DFT results

Formula  System  Method  Remark  Result
wet-etch step in which HCl in water breaks the In-O bond of the In2O3 cluster model InCl2(H2O)-OIn(OH)2(H2O)  extra explicit H2O: 3, etchant: 1 M and pre-associated, path: alternative to the lowest found, first step: metal binds the incoming group  LC-ωPBE-D3(BJ)/SMD//B3LYP-D4  this method missed its lab check; the metal has fewer neighbors than in many solids, so may react far more easily than its film; the metal may hold too few waters; ωB97M-V's barriers on metals are below measured ones; forms with a further bridge, which can be much lower, were left out  Gibbs energy barrier at 25 °C (largest rise from the reactants or any minimum reached first) 44.4 kJ/mol
HF cleavage of the Si-O bond of Si(CH2CH2CF3)(CH3)2-OSiH3, a cluster model of a silylated oxide or low-k film, in water  3 added explicit waters, c(etchant) = 1 mol/L, along the associative path  ωB97M-V/SMD//B3LYP-D4  this method missed its lab check  Gibbs energy barrier at 25 °C (largest rise from the reactants or any minimum reached first) 106.1 kJ/mol; log10 of the Eyring rate per bond in s⁻¹ (25 °C, 1 mol/L of etchant) -5.8; log10 of the second-order Eyring rate constant per bond in L mol⁻¹ s⁻¹ (25 °C, dilute limit) -5.8
the aqueous cleavage of the Sc-O bond of ScCl2(H2O)-OSc(OH)2(H2O) (a cluster model of Sc2O3) by H3PO4  3 further explicit waters, etchant at 1 mol/L, a path on which the metal first binds the new group  r²SCAN-D4/SMD//B3LYP-D4  this method missed its lab check; the metal has fewer neighbors than in many solids, so may react far more easily than its film; the metal may hold too few waters; ωB97M-V's barriers on metals are below measured ones; forms with a further bridge, which can be much lower, were left out  Gibbs energy barrier at 25 °C (largest rise from the reactants or any minimum reached first) 37.1 kJ/mol; log10 of the Eyring rate per bond in s⁻¹ (25 °C, 1 mol/L of etchant) 6.3
wet-etch step in which HF in water breaks the W-O bond of the WO3 cluster model WO2(OH)-OWO2OH  with 6 extra explicit water molecules and 1 M etchant, route where the new group first attaches to the metal  ωB97M-V/SMD//B3LYP-D4  this method missed its lab check; the metal has fewer neighbors than in many solids, so may react far more easily than its film; the metal may hold too few waters; ωB97M-V's barriers on metals are below measured ones; forms with a further bridge, which can be much lower, were left out  Gibbs energy barrier at 25 °C (largest rise from the reactants or any minimum reached first) 62.4 kJ/mol; log10 of the Eyring rate per bond in s⁻¹ (25 °C, 1 mol/L of etchant) 1.9
the aqueous cleavage of the Zr-O bond of ZrF3-OSi(OH)3 (a cluster model of a silicate of Zr) by HCl  3 further explicit waters, etchant at 1 mol/L, its parts already together, an alternative to the lowest path found, a path on which the metal first binds the new group  r²SCAN-D4/SMD//B3LYP-D4  this method missed its lab check; the metal has fewer neighbors than in many solids, so may react far more easily than its film; the metal may hold too few waters; ωB97M-V's barriers on metals are below measured ones; forms with a further bridge, which can be much lower, were left out  Gibbs energy barrier at 25 °C (largest rise from the reactants or any minimum reached first) 41.9 kJ/mol
Si–Br bond-breaking reaction in water between HF and the Si(SiH3)3–Br cluster model of halogen-etched Si  4 added explicit waters, c(etchant) = 1 mol/L, along the associative path  PBE0-D3(BJ)/SMD//B3LYP-D4  this method missed its lab check; rough, as its top isn't a saddle  Gibbs energy barrier at 25 °C (largest rise from the reactants or any minimum reached first) 35.5 kJ/mol; log10 of the Eyring rate per bond in s⁻¹ (25 °C, 1 mol/L of etchant) 6.6
water attack facilitated by H3PO4(aq) on the SiN_x model cluster Si(NH2)2F-NHSiH3 with rupture of the Si–N bond  associative alternative to the lowest reaction path identified, at 1 M etchant with 3 more explicit waters  ωB97M-V/C-PCM//B3LYP-D4  this method missed its lab check; ωB97M-V's Si-N barriers are far below those from measured etch rates  Gibbs energy barrier at 25 °C (largest rise from the reactants or any minimum reached first) 64.8 kJ/mol
aqueous cleavage of the Ge-Ge bond of Ge(OH)-Ge at a corner of a ten-atom cage cut from germanium and capped with H, as on a (111) face (a cluster model of germanium) by water  alternative direct route with no adduct rather than the lowest route found, in neat water with 3 additional explicit waters  LC-ωPBE-D3(BJ)/SMD//B3LYP-D4  this method missed its lab check; rough, as a constrained structure stands in for a saddle; ωB97M-V's barriers for Ge and SiGe are far above those from measured etch rates  Gibbs energy barrier at 25 °C (largest rise from the reactants or any minimum reached first) 163.2 kJ/mol